Computed values

1. InAl7N8 [Cm], La on Al's site, an ordered alloy, on the 2a site with 4 N neighbours at a mean 1.91 Å: r2SCAN with HSE06 band edges zero phonon line (electron capture at charge +1) 3.87 eV, relaxation energy (electron capture at charge +1) 0.42 eV, mean phonon energy (electron capture at charge +1) 63 meV, lower bound on the Huang Rhys factor (electron capture at charge +1) 6.6, classical barrier to nonradiative capture (electron capture at charge +1) 7.16 eV, emission width at 300 K (electron capture at charge +1) 0.42 eV
2. alpha-Si3N4, interstitial P: DD-RSH-CAM (remark: a lower state may be missing; this method missed its lab check on levels) zero phonon line (hole capture at charge -1) 4.09 eV, relaxation energy (hole capture at charge -1) 1.21 eV, mean phonon energy (hole capture at charge -1) 68 meV, lower bound on the Huang Rhys factor (hole capture at charge -1) 17.9, classical barrier to nonradiative capture (hole capture at charge -1) 1.70 eV, emission peak if radiative (hole capture at charge -1) 2.87 eV
3. WO3 [P21/c], Sb on W's site: r2SCAN with HSE06 band edges (remark: this method missed its lab check on levels) zero phonon line (electron capture at charge 0) 2.15 eV, relaxation energy (electron capture at charge 0) 1.29 eV, mean phonon energy (electron capture at charge 0) 52 meV, lower bound on the Huang Rhys factor (electron capture at charge 0) 24.6, classical barrier to nonradiative capture (electron capture at charge 0) 0.14 eV, emission width at 300 K (electron capture at charge 0) 0.70 eV
4. orthorhombic ZrHfO4 [Cmmm], La-for-Hf substitution: r2SCAN with HSE06 band edges + a polaron self-interaction correction (remark: this method missed its lab check on levels) zero phonon line (electron capture at charge 0) 4.67 eV, relaxation energy (electron capture at charge 0) 1.23 eV, mean phonon energy (electron capture at charge 0) 50 meV, lower bound on the Huang Rhys factor (electron capture at charge 0) 24.6, classical barrier to nonradiative capture (electron capture at charge 0) 2.41 eV, emission width at 300 K (electron capture at charge 0) 0.68 eV
5. Si2ON2 [Cmc21], Zr on Si's site: DD-RSH-CAM (remark: a charge may not be stable) zero phonon line (hole capture at charge -1) 6.63 eV, relaxation energy (hole capture at charge -1) 1.10 eV, mean phonon energy (hole capture at charge -1) 89 meV, lower bound on the Huang Rhys factor (hole capture at charge -1) 12.4, classical barrier to nonradiative capture (hole capture at charge -1) 6.94 eV, emission peak if radiative (hole capture at charge -1) 5.53 eV
6. CuAu-I AlGaAs2, Bi-for-Al substitution, an ordered alloy: r2SCAN with HSE06 band edges zero phonon line (hole capture at charge 0) 0.94 eV, relaxation energy (hole capture at charge 0) 0.12 eV, mean phonon energy (hole capture at charge 0) 28 meV, lower bound on the Huang Rhys factor (hole capture at charge 0) 4.2, classical barrier to nonradiative capture (hole capture at charge 0) 1.39 eV, emission width at 300 K (hole capture at charge 0) 0.19 eV
7. Al2MgO4 spinel [Fd-3m], Hf-for-Mg substitution: HSE06 zero phonon line (hole capture at charge +1) 5.84 eV, relaxation energy (hole capture at charge +1) 1.48 eV, mean phonon energy (hole capture at charge +1) 74 meV, lower bound on the Huang Rhys factor (hole capture at charge +1) 19.9, classical barrier to nonradiative capture (hole capture at charge +1) 3.22 eV, emission peak if radiative (hole capture at charge +1) 4.36 eV
8. cuprite Cu2O, interstitial Ni: HSE06 (remark: a lower state may be missing; this method missed its lab check on levels) zero phonon line (hole capture at charge 0) 1.07 eV, relaxation energy (hole capture at charge 0) 0.28 eV, emission peak if radiative (hole capture at charge 0) 0.78 eV, emission width at 300 K (hole capture at charge 0) 0.30 eV
9. tetragonal GeSi3 [P-4m2], Gd-for-Si substitution, an ordered alloy, on the 2g site with 2 Si + 2 Ge neighbours at a mean 2.38 Å: r2SCAN with HSE06 band edges (remark: this method missed its lab check on levels) zero phonon line (hole capture at charge -1) 0.55 eV
10. wurtzite AlN [P63mc], interstitial W: r2SCAN with HSE06 band edges (remark: a lower state may be missing; an unsure finite-size correction) zero phonon line (hole capture at charge +1) 3.00 eV, relaxation energy (hole capture at charge +1) 0.65 eV, mean phonon energy (hole capture at charge +1) 87 meV, lower bound on the Huang Rhys factor (hole capture at charge +1) 7.5, classical barrier to nonradiative capture (hole capture at charge +1) 2.13 eV, emission width at 300 K (hole capture at charge +1) 0.58 eV
11. wurtzite BeO, P-for-Be substitution: DD-RSH-CAM (remark: a charge may not be stable) zero phonon line (hole capture at charge 0) 7.28 eV, relaxation energy (hole capture at charge 0) 2.71 eV, mean phonon energy (hole capture at charge 0) 68 meV, lower bound on the Huang Rhys factor (hole capture at charge 0) 40.0, classical barrier to nonradiative capture (hole capture at charge 0) 1.93 eV, emission peak if radiative (hole capture at charge 0) 4.58 eV
12. bixbyite In2O3 [Ia-3], Na on In's site, on the 24d site with 6 O neighbours at a mean 2.19 Å: r2SCAN with HSE06 band edges + a polaron self-interaction correction (remark: a charge may not be stable) zero phonon line (electron capture at charge -1) 1.08 eV, relaxation energy (electron capture at charge -1) 0.96 eV, mean phonon energy (electron capture at charge -1) 46 meV, lower bound on the Huang Rhys factor (electron capture at charge -1) 20.8, classical barrier to nonradiative capture (electron capture at charge -1) 0.00 eV
13. 4H-SiC, Ni-for-C substitution, on the 2a site with 4 Si neighbours at a mean 1.89 Å: HSE06 (remark: this method missed its lab check on levels) zero phonon line (hole capture at charge +1) 1.66 eV, relaxation energy (hole capture at charge +1) 0.75 eV, mean phonon energy (hole capture at charge +1) 52 meV, classical barrier to nonradiative capture (hole capture at charge +1) 0.27 eV, emission peak if radiative (hole capture at charge +1) 0.91 eV, emission width at 300 K (hole capture at charge +1) 0.53 eV
14. zinc-blende CdS, Ru-for-Cd substitution: r2SCAN with HSE06 band edges zero phonon line (electron capture at charge +2) 1.26 eV, relaxation energy (electron capture at charge +2) 0.29 eV, mean phonon energy (electron capture at charge +2) 42 meV, lower bound on the Huang Rhys factor (electron capture at charge +2) 6.8, classical barrier to nonradiative capture (electron capture at charge +2) 0.84 eV, emission width at 300 K (electron capture at charge +2) 0.32 eV
15. yttrium aluminum garnet (Al5Y3O12), Ti-for-Y substitution: DD-RSH-CAM (remark: this method missed its lab check on levels) zero phonon line (electron capture at charge +1) 4.33 eV, relaxation energy (electron capture at charge +1) 1.37 eV, mean phonon energy (electron capture at charge +1) 78 meV, classical barrier to nonradiative capture (electron capture at charge +1) 1.61 eV, emission peak if radiative (electron capture at charge +1) 2.97 eV, emission width at 300 K (electron capture at charge +1) 0.81 eV
16. monoclinic ZrO2, Cl-for-O substitution, on the 4e site with 3 Zr + 1 O neighbours at a mean 2.21 Å: DD-RSH-CAM (remark: a lower state may be missing; a charge may not be stable; this method missed its lab check on levels) zero phonon line (hole capture at charge 0) 5.74 eV, relaxation energy (hole capture at charge 0) 1.01 eV, mean phonon energy (hole capture at charge 0) 63 meV, classical barrier to nonradiative capture (hole capture at charge 0) 5.54 eV, emission peak if radiative (hole capture at charge 0) 4.73 eV, emission width at 300 K (hole capture at charge 0) 0.65 eV
17. zinc-blende GeSi [F-43m], Cr-for-Ge substitution: DD-RSH-CAM (remark: this method missed its lab check on levels) zero phonon line (hole capture at charge -1) 0.61 eV
18. zinc-blende AlP [F-43m], interstitial Si: DD-RSH-CAM (remark: a lower state may be missing; a charge may not be stable; this method missed its lab check on levels) zero phonon line (hole capture at charge +1) 1.53 eV, relaxation energy (hole capture at charge +1) 0.71 eV, mean phonon energy (hole capture at charge +1) 19 meV, lower bound on the Huang Rhys factor (hole capture at charge +1) 36.5, classical barrier to nonradiative capture (hole capture at charge +1) 0.24 eV, emission peak if radiative (hole capture at charge +1) 0.82 eV
19. ZnTe [F-43m], Ru on Zn's site: r2SCAN+rVV10 with HSE06 band edges zero phonon line (electron capture at charge 0) 1.18 eV, relaxation energy (electron capture at charge 0) 0.17 eV, mean phonon energy (electron capture at charge 0) 19 meV, lower bound on the Huang Rhys factor (electron capture at charge 0) 8.9, classical barrier to nonradiative capture (electron capture at charge 0) 1.50 eV, emission width at 300 K (electron capture at charge 0) 0.23 eV
20. MgO [Fm-3m], Zr on Mg's site: r2SCAN with HSE06 band edges zero phonon line (hole capture at charge +1) 4.95 eV, relaxation energy (hole capture at charge +1) 1.33 eV, mean phonon energy (hole capture at charge +1) 80 meV, lower bound on the Huang Rhys factor (hole capture at charge +1) 16.6, classical barrier to nonradiative capture (hole capture at charge +1) 2.47 eV, emission width at 300 K (hole capture at charge +1) 0.80 eV
21. anatase TiO2 [I41/amd], interstitial Ta: DD-RSH-CAM (remark: a lower state may be missing; an unsure finite-size correction; this method missed its lab check on levels) zero phonon line (hole capture at charge +4) 3.90 eV, relaxation energy (hole capture at charge +4) 1.29 eV, mean phonon energy (hole capture at charge +4) 83 meV, lower bound on the Huang Rhys factor (hole capture at charge +4) 15.6, classical barrier to nonradiative capture (hole capture at charge +4) 1.33 eV, emission peak if radiative (hole capture at charge +4) 2.62 eV
22. cubic SrTiO3 [Pm-3m], interstitial Co: r2SCAN with HSE06 band edges (remark: a lower state may be missing) zero phonon line (electron capture at charge +3) 1.89 eV, relaxation energy (electron capture at charge +3) 0.83 eV, mean phonon energy (electron capture at charge +3) 73 meV, lower bound on the Huang Rhys factor (electron capture at charge +3) 11.3, classical barrier to nonradiative capture (electron capture at charge +3) 0.35 eV, emission width at 300 K (electron capture at charge +3) 0.61 eV
23. B-Ta2O5 [C2/c], interstitial Fe: DD-RSH-CAM (remark: a lower state may be missing; this method missed its lab check on levels) zero phonon line (hole capture at charge +2) 3.67 eV, relaxation energy (hole capture at charge +2) 1.23 eV, mean phonon energy (hole capture at charge +2) 69 meV, lower bound on the Huang Rhys factor (hole capture at charge +2) 17.8, classical barrier to nonradiative capture (hole capture at charge +2) 1.22 eV, emission peak if radiative (hole capture at charge +2) 2.44 eV
24. fluorite CeO2, Zn-for-Ce substitution: HSE06 (remark: a charge may not be stable) zero phonon line (electron capture at charge +1) 2.17 eV, relaxation energy (electron capture at charge +1) 1.15 eV, mean phonon energy (electron capture at charge +1) 85 meV, lower bound on the Huang Rhys factor (electron capture at charge +1) 13.5, classical barrier to nonradiative capture (electron capture at charge +1) 0.23 eV, emission peak if radiative (electron capture at charge +1) 1.02 eV
25. zinc-blende BP [F-43m], Ni-for-B substitution: HSE06 (remark: this method missed its lab check on levels) zero phonon line (hole capture at charge -1) 1.12 eV, relaxation energy (hole capture at charge -1) 0.12 eV, mean phonon energy (hole capture at charge -1) 81 meV, lower bound on the Huang Rhys factor (hole capture at charge -1) 1.5, classical barrier to nonradiative capture (hole capture at charge -1) 2.10 eV, emission peak if radiative (hole capture at charge -1) 1.00 eV
26. cubic Y2O3 [Ia-3], interstitial W: DD-RSH-CAM (remark: a lower state may be missing; this method missed its lab check on levels) zero phonon line (electron capture at charge +4) 4.04 eV, relaxation energy (electron capture at charge +4) 1.32 eV, mean phonon energy (electron capture at charge +4) 62 meV, lower bound on the Huang Rhys factor (electron capture at charge +4) 21.4, classical barrier to nonradiative capture (electron capture at charge +4) 1.39 eV, emission peak if radiative (electron capture at charge +4) 2.71 eV
27. zinc-blende AlAs, Pd-for-Al substitution: DD-RSH-CAM zero phonon line (electron capture at charge 0) 1.40 eV, relaxation energy (electron capture at charge 0) 0.17 eV, mean phonon energy (electron capture at charge 0) 36 meV, lower bound on the Huang Rhys factor (electron capture at charge 0) 4.6, classical barrier to nonradiative capture (electron capture at charge 0) 2.26 eV, emission peak if radiative (electron capture at charge 0) 1.23 eV
28. monoclinic HfO2 [P21/c], P on Hf's site: r2SCAN with HSE06 band edges (remark: this method missed its lab check on levels) zero phonon line (electron capture at charge 0) 3.00 eV, relaxation energy (electron capture at charge 0) 1.42 eV, mean phonon energy (electron capture at charge 0) 88 meV, lower bound on the Huang Rhys factor (electron capture at charge 0) 16.2, classical barrier to nonradiative capture (electron capture at charge 0) 0.44 eV, emission width at 300 K (electron capture at charge 0) 0.86 eV
29. alpha-AlF3 [R-3c], Mg-for-Al substitution: HSE06 (remark: a lower state may be missing; not checked against measurements) zero phonon line (electron capture at charge 0) 9.31 eV, relaxation energy (electron capture at charge 0) 2.95 eV, mean phonon energy (electron capture at charge 0) 62 meV, lower bound on the Huang Rhys factor (electron capture at charge 0) 47.3, classical barrier to nonradiative capture (electron capture at charge 0) 3.42 eV, emission peak if radiative (electron capture at charge 0) 6.36 eV
30. rhombohedral YOF, interstitial Ru: HSE06 (remark: a lower state may be missing; this method missed its lab check on levels) zero phonon line (hole capture at charge +1) 4.01 eV, relaxation energy (hole capture at charge +1) 1.55 eV, mean phonon energy (hole capture at charge +1) 55 meV, lower bound on the Huang Rhys factor (hole capture at charge +1) 28.2, classical barrier to nonradiative capture (hole capture at charge +1) 0.97 eV, emission peak if radiative (hole capture at charge +1) 2.45 eV
31. orthorhombic Si2CN4 [Aea2], B-for-N substitution, on the 8b site with 1 C neighbours at a mean 1.21 Å: r2SCAN with HSE06 band edges zero phonon line (hole capture at charge 0) 2.90 eV, relaxation energy (hole capture at charge 0) 2.17 eV, mean phonon energy (hole capture at charge 0) 52 meV, lower bound on the Huang Rhys factor (hole capture at charge 0) 41.8, classical barrier to nonradiative capture (hole capture at charge 0) 0.06 eV
32. rhombohedral TiBaO3, Ge-for-Ba substitution: r2SCAN with HSE06 band edges zero phonon line (electron capture at charge +2) 2.08 eV, relaxation energy (electron capture at charge +2) 1.84 eV, mean phonon energy (electron capture at charge +2) 22 meV, lower bound on the Huang Rhys factor (electron capture at charge +2) 85.3, classical barrier to nonradiative capture (electron capture at charge +2) 0.01 eV